DFT results

We ran r2SCAN+rVV10 on Ru(0001) in contact with KCl(001) and found that its film–substrate separation is 2.67 Å. We ran r2SCAN+rVV10 on TiN(001) in contact with LaOBr(001) and found that its film–substrate separation is 3.15 Å.